First-principles data

disilicon dinitride oxide in Cmc2_1; r2SCAN meta-GGA; bulk elastic modulus 136 GPa